| crystal | space group | system | theory | remark | result |
|---|---|---|---|---|---|
| bare Cu(111) surface | - | one impact of a neutral 25 eV Ar atom, target at 0 K, bombarded at normal incidence, line of incidence 1.39 and 1.43 Å from two Cu atoms in the top surface plane, depth zero at the highest host atom, negative on the vacuum side | r2SCAN molecular dynamics | one trajectory, not a mean | kinetic energy of the projectile at t = 1.2 fs 25.03 eV; kinetic energy of the projectile at t = 7.1 fs 24.96 eV; kinetic energy of the projectile at t = 13 fs 24.58 eV; kinetic energy of the projectile at t = 19.1 fs 23.01 eV; kinetic energy of the projectile at t = 25.5 fs 17.38 eV; kinetic energy of the projectile at t = 30.1 fs 9.96 eV |
| aqueous reaction Si(OH)2NH(SiH2NH)2 (ring cluster model of silicon nitride) + H3O⁺ with acid hydrolysis of the Si–N bond at Si(OH)2-NH | - | 3 additional explicit water molecules, 1 M etchant, associative pathway, not the lowest path found | ωB97M-V/C-PCM//B3LYP-D4 | this method missed its lab check; ωB97M-V's Si-N barriers are far below those from measured etch rates | effective activation Gibbs energy at 25 °C (maximum rise above the lowest preceding minimum, reactants included) 50.2 kJ/mol |
| electron-attachment-induced fragmentation of vapor-phase SiCl(NH2) into Si(NH2)⁻ and neutral Cl | - | - | B2GP-PLYP-D3(BJ)//ωB97X-D3(BJ) | not checked against measurements; a ground state's spin is unsure | thermodynamic threshold (T = 0 K) 4.50 eV |
| one Y atom on free-standing pristine monolayer 1T-PtS2 | - | - | RPBE on r2SCAN+rVV10 geometries | the same calculation in r2SCAN+rVV10 missed its lab check | binding energy at the most stable site, relative to the free atom (positive = bound) 5.38 eV; transition-state energy relative to the isolated atom, for passage through the sheet -2.72 eV |
| monoclinic zirconium oxide | P21/c | N_O–Si_Zr pair, charge +3, on the O site with 3 Zr at 2.05 to 2.16 Å, atom: Zr with 6 O at 2.03 to 2.23 Å and 1 N at 2.57 Å, 2.2 Å from the defect | r²SCAN | - | net Bader charge on Zr in the ground state 2.63 e; Δq_Bader(Zr) relative to the pristine bulk -0.03 e |
| the aqueous conversion of [Fe(C6H5O2)(H2O)4]²⁺ (octahedral, sextet, ligand bound by 1 phenolic O and 1 phenolic OH, protonated at coordinated phenolic O) to [Fe(C6H5O2)(H2O)5]²⁺ (octahedral, sextet, ligand bound by 1 phenolic O, protonated at phenolic O) | - | balanced by liquid water; ligand, in any protonation state: catecholate | r2SCAN-D4/SMD//B3LYP-D4 with no outer waters | not checked against measurements; a ligand is largely a radical, so the oxidation state is only formal | change in standard Gibbs free energy at 25 °C -6.0 kJ/mol |
| Ru adatom (single) on Ru(0001), top layer Ru_3Au in composition | - | - | transition-state theory on r2SCAN+rVV10 | not checked against measurements; the slab's magnetism may be an artefact; the added element's arrangement is assumed | hop frequency per pathway in the easiest direction at 25 °C 1.8e-11 s⁻¹; hop frequency per pathway in the easiest direction at 100 °C 9.5e-07 s⁻¹; hop frequency per pathway in the easiest direction at 250 °C 0.23 s⁻¹; hop frequency per pathway in the easiest direction at 400 °C 220 s⁻¹ |
| zinc-blende SiGe | F-43m | Y_Si defect, chemically ordered alloy, defect charge -1 | r²SCAN | leaves out electrons in basins with no nucleus | net atomic charge from Bader analysis for one Ge atom 1.4 Å from the center of the defect -0.39 e; mean QTAIM charge q(Si) of 3 atoms 2.5 Å from the centre of the defect 0.11 e; net atomic charge from Bader analysis for one Ge atom 3.8 Å from the center of the defect -0.57 e; mean Bader charge on the 2 Ge atoms in the lower-valued of 2 groups at 3.9 Å from the defect centre -0.59 e; average Bader charge of 2 Ge atoms 3.9 Å from the defect center (higher-valued of 2 types at that distance) -0.37 e; mean QTAIM charge q(Ge) of 3 atoms 4.0 Å from the centre of the defect -0.26 e |
| B + Rh system (two neutral atoms in free space) | - | lowest state identified, atoms colliding head-on, vs. initial relative kinetic energy | scalar-relativistic ωB97M-V | not checked against measurements | internuclear separation at closest approach for E = 1 eV 1.255 Å; internuclear separation at closest approach for E = 3 eV 1.215 Å; internuclear separation at closest approach for E = 10 eV 1.118 Å; internuclear separation at closest approach for E = 30 eV 0.976 Å; internuclear separation at closest approach for E = 100 eV 0.782 Å; internuclear separation at closest approach for E = 300 eV 0.581 Å |
| wurtzite GaN with Yb on 33.3% of the cation sites | - | stress-free, one quasi-random Ga32Yb16N48 cell, single domain | HSE06 | not checked against measurements | stiffness matrix element C11 256 GPa; stiffness matrix element C12 129 GPa; stiffness matrix element C13 117 GPa; stiffness matrix element C33 220 GPa; stiffness matrix element C44 72 GPa |
| O interstitial in an amorphous Ga-Zn mixed oxide (Ga:Zn = 1:2 by moles of metal) | - | charge -2, as an oxide ion, with O bonded to Ga at 1.87 Å, Zn at 1.95 Å, Zn at 2.03 Å | r²SCAN | a learned potential made the glass | highest harmonic frequency from a partial Hessian of the defect atoms only 592 cm^-1; Bader effective charge of that O -1.31 e |
| gas-phase ligand exchange MoCp(CO)2(NO) + AlH3 → MoH(CO)2(NO) + AlH2Cp | - | - | transition-state theory with Eckart tunneling on ωB97M-V//ωB97X-D3(BJ) | not checked against measurements; in ωB97M-V at 300 °C it's limited by the products' separation, so only an upper bound; one step's saddle wasn't found in DFT | log10(k∞/cm³ molecule⁻¹ s⁻¹) at 100 °C -38.5; log10(k∞/cm³ molecule⁻¹ s⁻¹) at 200 °C -31.7; log10(k∞/cm³ molecule⁻¹ s⁻¹) at 300 °C -27.3; log10(k∞/cm³ molecule⁻¹ s⁻¹) at 400 °C -24.2 |